Simulation summary

Calculations on Ca₃Ga₄O₉ in Cmm2, No. 35 with r2SCAN yield a density of 4.24 g/cm³, an energy above competing phases of -5 meV/atom and a cohesive energy of 5.27 eV/atom.
Calculations on FeCoSi in Pnma, No. 62 with r2SCAN yield a shear modulus of 51 GPa and a Young's modulus of 141 GPa.
With r2SCAN, we obtain for the (20-21) surface of Li4MgAu in P6/mmm a work function of 2.9 eV.
Calculations on Cu₂ZnGeTe₃S in Cm, No. 8 with r2SCANh yield a net magnetic moment of 0.0 μB/atom.
Calculations on HfTaAlC in P6₃mc, No. 186 with anisotropic Eliashberg theory in r2SCAN yield a superconducting temperature by anisotropic Eliashberg theory in r2SCAN of 0.0 K.
Calculations on Sr₄Ir₃C₅ in C2/m, No. 12 with r2SCAN yield a least plasma energy over polarisations of 0.33 eV, a ratio of the second-greatest to the greatest of the three principal plasma energies of 0.61, a share of sunlight that a flat surface absorbs of 61 %, a transmittance of daylight through a film 200 nm thick of 0.00 %, a plasmonic quality −ε1/ε2 at 555 nm of 0.00 and a reflectance at 555 nm of 33 %.
Calculations on Ga₂GeTe in I-42d, No. 122 (temperature: 900, bands: hse06, doping: 19) with Boltzmann transport with scattering in proportion to the density of states (r2SCAN's bands fitted to HSE06's, with spin-orbit coupling) yield a Seebeck coefficient with 10¹⁹ electrons per cm³ at 900 K, with scattering in proportion to the density of states of -116 μV/K and a Seebeck coefficient with 10¹⁹ holes per cm³ at 900 K, with scattering in proportion to the density of states of 284 μV/K.
Calculations on Nb₃VS₆ in P6₃22, No. 182 with r2SCAN yield a bulk modulus of 98 GPa.
Calculations on Th₂N₂Se in P-3m1, No. 164 with HSE06 yield a computed band gap of 2.4 eV.
Calculations on Pd8In2Po in P4/mmm with r2SCAN yield a volume of 17 Å³/atom.
Calculations on a (0001) slab of holmium oxysulfide (Ho₂O₂S) in P-3m1, No. 164 with r2SCAN+rVV10 yield a surface energy of 1.3 J/m2.
Calculations on Ca2NdNbO6 in Pc with r2SCAN (remark: 4f moments left out) yield a net magnetic moment of 0.0 μB/atom.
With r2SCAN+U, we obtain for Ba4Cu2O7 in C2/m a shear modulus of 14 GPa and a Young's modulus of 40 GPa.
Calculations on Sr₂Au₂Sn in Immm, No. 71 with r2SCAN+rVV10 yield a spin polarisation of the current, negative for the minority spin of 0.00 %, a root-mean-square Fermi velocity of 7.45 10⁵ m/s, a lowest plasma frequency of any direction of 1.87 eV, a resistivity times mean free path of 29.7 10⁻¹⁶ Ω m², a resistivity times mean free path, along the best axis of 22.3 10⁻¹⁶ Ω m² and a resistivity times mean free path, along the worst axis of 75.1 10⁻¹⁶ Ω m².
With Boltzmann equation in the hybrid HSE06, we obtain for Ca2SnO4 in Pbam a share of the lattice thermal conductivity that is tunnelling between modes at 300 K by the Boltzmann equation in HSE06 of 3.75 %, a ratio of the best direction's lattice thermal conductivity to the worst's at 300 K by the Boltzmann equation in HSE06 of 1.99, a lattice thermal conductivity in its worst direction at 300 K by the Boltzmann equation in HSE06 of 7.96 W/(m K), a mean width of the phonons, as a share of their frequency, at 300 K by the Boltzmann equation in HSE06 of 1.57 %, a mean lattice thermal conductivity at 300 K by the Boltzmann equation in HSE06 of 10.67 W/(m K) and a mean lattice thermal conductivity in HSE06 at 300 K in grains of 20 nm of 4.68 W/(m K).
With Meep, on r2SCAN, we obtain for CsCl-type ScZn a contrast of the mask's dense lines of 91.3 % and a mask's difference in best focus between two pitches of 10.9 nm.